Computed values

With r2SCAN meta-GGA, we obtain for neutral N(i) in tungsten aluminum nitride WAlN2 (P3m1, trigonal) (32-atom simulation cell) a greatest distance moved by any host atom of 0.881 Å.
Calculations on neutral H(i) in yttrium gallium antimonide Y10Ga3Sb3 (P-62m, hexagonal) (32-atom simulation cell) with r2SCAN meta-GGA yield a greatest distance moved by any host atom of 0.066 Å.
With r2SCAN meta-GGA, we obtain for a neutral B interstitial in Pt5Sn (C2/m) (36-atom cell) a greatest distance moved by any host atom of 0.105 Å.
Calculations on neutral C(i) in Ti6CO2 (Pnnm, orthorhombic) (36-atom simulation cell) with r2SCAN meta-GGA (remark: doubtful: a label or description may not fit the structure that was computed) yield a greatest distance moved by any host atom of 2.933 Å.
Calculations on neutral O(i) in Al2Ti2GeO9 (C2/m, monoclinic) (56-atom simulation cell) with HSE06 hybrid DFT yield a greatest distance moved by any host atom of 0.446 Å.
With GGA-PBEsol, we obtain for a neutral H interstitial in Pd2P (P31m) (27-atom cell) a greatest distance moved by any host atom of 0.415 Å.
With r2SCAN meta-GGA, we obtain for neutral V(Ti) in Ti4CoBi2 intermetallic (C2/c, monoclinic) (28-atom simulation cell) a greatest distance moved by any host atom of 0.134 Å.
Calculations on a neutral Sb interstitial in In4Al2P5Sb (P1) (48-atom cell) with r2SCAN meta-GGA yield a greatest distance moved by any host atom of 1.394 Å.
With r2SCAN meta-GGA, we obtain for neutral P(i) in yttrium palladium phosphide Y2Pd6P3 (P31m, trigonal) (33-atom simulation cell) a greatest distance moved by any host atom of 0.245 Å.
With r2SCAN meta-GGA, we obtain for neutral O(i) in ordered Cd0.5Zn0.5O (I-42d, tetragonal) (32-atom simulation cell) a greatest distance moved by any host atom of 0.907 Å.
With r2SCAN meta-GGA, we obtain for neutral O(i) in InAl5P2As4 (Pm, monoclinic) (24-atom simulation cell) a greatest distance moved by any host atom of 0.406 Å.
Calculations on neutral O(i) in Sc2ZrGa9 intermetallic (P4/mmm, tetragonal) (24-atom simulation cell) with r2SCAN meta-GGA yield a greatest distance moved by any host atom of 0.352 Å.
With GGA-PBEsol, we obtain for a neutral O interstitial in CoPdSb2 (P-3m1) (36-atom cell) a greatest distance moved by any host atom of 0.666 Å.
Calculations on neutral O(i) in indium gallium aluminum antimonide In3GaAl4Sb8 (Pm, monoclinic) (32-atom simulation cell) with r2SCAN meta-GGA yield a greatest distance moved by any host atom of 0.503 Å.
Calculations on neutral C(i) in magnesium tin antimonide Mg4SnSb (P4/mmm, tetragonal) (48-atom simulation cell) with r2SCAN meta-GGA yield a greatest distance moved by any host atom of 0.732 Å.
With GGA-PBEsol, we obtain for neutral O(i) in Ra2LuSbO6 (Fm-3m, cubic) (30-atom simulation cell) a greatest distance moved by any host atom of 0.294 Å.
With r2SCAN meta-GGA, we obtain for a neutral Ca interstitial in CaFe4Sb12 (Im-3) (34-atom cell) (remark: doubtful) a greatest distance moved by any host atom of 0.913 Å.
With r2SCAN meta-GGA, we obtain for neutral Se(i) in NiAs-type MgSe (P63/mmc, hexagonal) (36-atom simulation cell) a greatest distance moved by any host atom of 1.178 Å.
With r2SCAN meta-GGA, we obtain for a neutral Bi-on-Mg antisite (4-fold site) in Mg4PdBi (C2/c) (24-atom cell) a greatest distance moved by any host atom of 0.636 Å.
Calculations on neutral S(i) in Ta2W2SSe7 (P3m1, trigonal) (36-atom simulation cell) with r2SCAN+D3(BJ) yield a greatest distance moved by any host atom of 1.233 Å.
With r2SCAN meta-GGA, we obtain for a neutral H interstitial in Ca5Se4Te (I4/m) (30-atom cell) a greatest distance moved by any host atom of 0.073 Å.
Calculations on a neutral F interstitial in KCrC4H4O10 (C2/m) (40-atom cell) with HSE06 hybrid DFT yield a greatest distance moved by any host atom of 1.393 Å.
With r2SCAN meta-GGA, we obtain for neutral La(i) in La3ScPd12 intermetallic (P4/mmm, tetragonal) (32-atom simulation cell) a greatest distance moved by any host atom of 2.237 Å.
Calculations on neutral V(Ga) (site 3 of 6) in Ga2NAs (Pm, monoclinic) (24-atom simulation cell) with r2SCAN meta-GGA yield a greatest distance moved by any host atom of 0.389 Å.